Within HSE06, Ga-site Cu (Cu_Ga) in cubic gallium monophosphide (charge q = 0, electron spin 1, symmetry ≈ C_3v) (remark: sensitive to the k-mesh) is found to have a total spin-up minus spin-down population of the Cu atoms of 0.38 electrons, a total spin-up minus spin-down population of the Ga atoms of 0.18 electrons and a total spin-up minus spin-down population of the P atoms of 1.44 electrons.
Within HSE06, interstitial H atom in the vicinity of the a-ZrO2/a-Al2O3 interface (distance to interface 2 = 1.9 Å, in a-ZrO2, CN(O) = 1 at q = +1, CN(Zr) = 2 at q = -1) (remark: one site in one model; the H stays a proton, with its electrons on the stack's own atoms; this method missed its lab check) is found to have an isotropic 91Zr hyperfine parameter at the most spin-polarized atom in charge state 0 of 38.9 MHz.
C49-TiSi2(021), Si-terminated, with one Si at 5.1 Å depth replaced by S (a shortest, c intermediate, b longest axis) was studied in r2SCAN+rVV10 on rescaled rev-vdW-DF2 geometries (remark: the same calculation in rev-vdW-DF2 missed its lab check on pure metals; the real surface would probably be partly covered by its own adatoms), where its E_f(S_Si) referenced to H2S(g) − H2(g) and solid Si equals 0.54 eV.
Within PBEsol (partly with r2SCAN force constants) + T-matrix and Boltzmann transport, the C interstitial (C_i) in bixbyite diindium trioxide (q = +4, n_def = 1 × 10²⁰ cm⁻³, no scattering by free carriers) (remark: the same calculation in r2SCAN missed its lab check on dopants that give free carriers; the defect's scattering is probably a little low) is found to have a kL (T = 300 K, boundary scattering length 20 nm) of 2.73 W m-1 K-1, a kL (T = 300 K, boundary scattering length 100 nm) of 3.91 W m-1 K-1 and a kL (T = 300 K, boundary scattering length 1000 nm) of 6.12 W m-1 K-1.